Computed values

Within GFN1-xTB (tight binding), Si (Ia$\bar{3}$, #206) (uniaxial strain ε = +3.6% along [001]) is found to have a strain energy of 9.795 meV per atom and a σ (uniaxial, tension positive) of 4.258 GPa.
Within HSE06, cadmium zinc oxide (CdZn$_{2}$O$_{3}$) (P3m1, #156) (biaxially strained by +0.75% in the (10$\bar{1}$0) plane) is found to have a calculated direct gap E$_{g}$,dir of 1.096 eV.
Within PBEsol, trirutile Ta$_{2}$CuO$_{6}$ is found to have a volume of 11.3 Å³/atom.
Within r2SCAN+D3(BJ), C$_{30}$H$_{32}$N$_{2}$O$_{2}$ (P$\bar{1}$, #2) is found to have a lattice parameter a of 7.383 Å, a cell parameter along the c axis of 9.870 Å, a density ρ of 1.352 g/cc, a mean NN distance of 1.150 Å, a shortest H–neighbor distance in the first coordination shell of 1.080 Å and a longest H–X distance (X = first-shell neighbor) of 1.096 Å.
ruthenium gallium chloride (RuGaCl$_{6}$) (R$\bar{3}$, #148) (biaxially strained by +3% in the (0001) plane) was studied in HSE06, where its volume equals 21.8 Å³/atom.
intermetallic TiTaNi$_{5}$Pt (Pmm2, #25) was studied in PBEsol, where its volume equals 12.3 Å³/atom.
Within r2SCAN0, rubidium magnesium bismuth chloride (RbMgBiCl$_{6}$) (P312, #149) (P = 4.5 GPa) is found to have an optical absorption threshold at 10 per micron of 6.042 eV, a reflectivity R(λ = 589 nm) of 8.621 %, a n(589 nm) of 1.831, a k (589 nm) of 0.000, a n(193 nm) of 2.766 and a k (193 nm) of 0.799.
intermetallic MnCo (Pm$\bar{3}$m, #221) (uniaxial strain ε = +1.5% along [001]) was studied in r2SCAN, where its magnetization M equals 2.02 μB/atom.
Within PBEsol, intermetallic HfZr$_{2}$Pt$_{4}$Bi$_{4}$ (Ama2, #40) (remark: doubtful: the gap is so narrow that the bands may be inverted) is found to have a conduction-band effective mass of 0.22 m0.
In3Al2As2Sb3 (Cm) (+1% biaxial strain in the (001) plane) was studied in PBEsol (remark: doubtful: the gap is so narrow that the bands may be crossed or inverted), where its calculated bandgap equals 0.07 eV.
Ca2PH (P4/nmm) was studied in HSE06, where its bulk modulus K equals 54 GPa.
As measured, unstrained ScCuO2 (phase not stated) has an optical gap of 3.3 eV. 2H-ScCuO2 (P63/mmc) (+1.5% shear strain between [11-20] and [1-100]) was studied in HSE06, where its calculated bandgap equals 3.69 eV.
magnesium mercury sulfide (MgHg$_{2}$S$_{3}$) (Cm, #8) (ordered, space group Imm2) was studied in HSE06, where its optical absorption threshold at 10 per micron equals 3.060 eV, its reflectivity R(λ = 589 nm) equals 18.86 %, its n(589 nm) equals 2.504, its k (589 nm) equals 0.255, its n(193 nm) equals 2.232 and its k (193 nm) equals 0.886.
AgAlS2 (R-3m) was studied in mBJ, where its conduction-band effective mass equals 0.32 m0.
Within SCAN, C$_{5}$H$_{9}$NO$_{3}$S (P1, #1) (remark: doubtful: it includes the strain energy of another functional's geometry) is found to have a formation energy from the elements of -0.50 eV/atom.
Within LDA, TaMn4Mo5 (P4/mmm) is found to have an average DOS within approximately ±0.2 eV of the Fermi level of 1.331 states/eV per atom, a spin polarisation near the Fermi level of 45.84 % and a largest on-site spin moment of 1.262 μ_B.
Within r2SCAN, AuAs3O8 (C2/m) is found to have a volume of 14.4 Å³/atom.
Within N12, copper molybdenum fluoride (CuMoF$_{6}$) (P$\bar{3}$, #147) (remark: doubtful: it includes the strain energy of another functional's geometry) is found to have an energy relative to the R$\bar{3}$ ordering of 234.5 meV per atom.
Within PET-MAD-S 1.6 (machine-learned potential), TiW$_{3}$C$_{2}$Ge$_{2}$ (P3m1, #156) is found to have a stiffness matrix element C44 of 121.8 GPa, a Poisson's ratio from the Hill-averaged bulk and shear moduli of 0.296, an isotropic aggregate V$_{P}$ of 4.999 km s⁻¹, a transverse sound velocity v$_{t}$ of the polycrystalline aggregate of 2.690 km s⁻¹ and a Debye temperature derived from elastic moduli of 379.0 K.
manganese carbide (Mn$_{2}$C) (Pnnm, #58) (uniaxial strain ε = +1.6% along [010]) was studied in WC, where its strain energy equals 1.409 meV per atom and its σ (uniaxial, tension positive) equals 3.258 GPa.
K3SF (Pm-3m) was studied in PBEsol+D3(BJ), where its calculated direct gap E$_{g}$,dir equals 2.714 eV.
intermetallic Ni$_{2}$Cu$_{4}$Al (R3m, #160) (biaxially strained by -2.4% in the (0001) plane) was studied in HSE06, where its average DOS within approximately ±0.2 eV of the Fermi level equals 0.278 states/eV per atom and its largest on-site spin moment equals 1.069 μ_B.
Zr2GeC MAX phase (P63/mmc) was studied in LDA, where its volume equals 15.9 Å³/atom.
Within TM, Ti3Sn (Pm-3m) (on the lattice of Sc3Sn) is found to have a magnetization M of 0.44 μB/atom.